{"formula": "Mg3HgO4", "sg": "Cmmm", "case": "La on Hg's site, in equilibrium with the phases into which the crystal would decompose", "xc": "r2SCAN with HSE06 band edges", "remark": "further charges may be stable", "formation energy in the +1 charge state with the Fermi level at the valence band maximum [eV]": 0.26}
{"formula": "O17P6Sr2", "sg": "#4", "case": "Gd_Sr center, 2a (0.19, 0, 0.38), allowed μ_i giving the lowest defect ΔH_f", "xc": "r2SCAN with HSE06 band edges", "formation energy in the +1 charge state with the Fermi level at the valence band maximum [eV]": -2.69, "formation energy in the 0 charge state with the Fermi level at the valence band maximum [eV]": 3.06, "formation energy in the -1 charge state with the Fermi level at the valence band maximum [eV]": 7.22}
{"formula": "Mg3Te2Se", "sg": "Cc", "case": "Mn on Mg's site, site 4a at 0.03 0.42 0.02, in the growth that favours it most", "xc": "r2SCAN+rVV10 with HSE06 band edges", "remark": "further charges may be stable", "formation energy in the +2 charge state with the Fermi level at the valence band maximum [eV]": 0.40, "formation energy in the +1 charge state with the Fermi level at the valence band maximum [eV]": -0.10, "formation energy in the 0 charge state with the Fermi level at the valence band maximum [eV]": 0.14}
{"formula": "BiLuO3", "sg": "#15", "case": "O_i center, optimal growth conditions for forming the defect", "xc": "r2SCAN with HSE06 band edges", "formation energy in the +2 charge state with the Fermi level at the valence band maximum [eV]": -0.04}